Computed values

According to LDA, a neutral N interstitial defect (N_i) in TiTa2Nb3C3 (No. 146) (36-atom simulation cell, with respect to the elemental phases) (remark: doubtful: it includes the strain energy of another functional's geometry) has a defect formation energy of -4.02 eV.
According to LDA, a neutral vacancy on the Cd sublattice (VCd) (site 3 of 3) in ordered Cd0.75Hg0.25Te (No. 156) (32-atom simulation cell, with respect to the elemental phases) (remark: doubtful: it includes the strain energy of another functional's geometry) has a defect formation energy of 2.58 eV.
At the r²SCAN+rVV10 level, a neutral vacancy on the Zr sublattice (VZr) in In2MnZr2S6 (No. 12) (33-atom simulation cell, with respect to the elemental phases) (remark: not the ground state; doubtful: it includes the strain energy of another functional's geometry) shows a defect formation energy of 6.75 eV.
At the PBEsol level, a neutral Ga vacancy (next to 4 Ga, 6 Ti and 2 V) in Ti5VGa6 (Immm) (36-atom cell, from the pure elements) shows a defect formation energy of 2.53 eV.
According to PBEsol, a neutral Pb vacancy in PbNbO3 (Pm-3m) (40-atom cell, from the pure elements) has a defect formation energy of -1.64 eV.
At the PBEsol level, a neutral Pt vacancy in SrPtZn (P4/nmm) (24-atom cell, from the pure elements) shows a defect formation energy of 2.04 eV.
At the HSE06 level, a neutral Li interstitial defect (Li_i) in FrKCl2 (No. 166) (28-atom simulation cell, with respect to the elemental phases) (remark: doubtful: it includes the strain energy of another functional's geometry) shows a defect formation energy of 1.69 eV.
According to r²SCAN+SOC, a neutral Ga vacancy (site 2 of 3) in MgLa2Au3Ga4 (P-4m2) (30-atom cell, from the pure elements) (remark: doubtful: it includes the strain energy of another functional's geometry) has a defect formation energy of 1.50 eV.
At the r²SCAN+D3(BJ) level, a neutral F interstitial in Cs2MgCdP2 (P-4m2) (24-atom cell, from the pure elements) (remark: doubtful: it includes the strain energy of another functional's geometry) shows a defect formation energy of -3.64 eV.
According to PBEsol+D3, a neutral vacancy on the In sublattice (VIn) (site 1 of 3) in ordered In0.875Al0.125As (No. 119) (32-atom simulation cell, with respect to the elemental phases) (remark: doubtful: it includes the strain energy of another functional's geometry) has a defect formation energy of 3.44 eV.
According to HSE06, the neutral C self-interstitial (C_i) in CdHgC4N4S4 (No. 1) (28-atom simulation cell, with respect to the elemental phases) (remark: doubtful: it includes the strain energy of another functional's geometry) has a defect formation energy of 2.72 eV.
At the PBEsol level, a neutral As-on-P antisite in La2Pd2PAsO2 (P4mm) (32-atom cell, from the pure elements) shows a defect formation energy of 0.19 eV.